* Nb2SiSe4 (P21/c): r2SCAN+rVV10 calculated band-gap energy 0.23 eV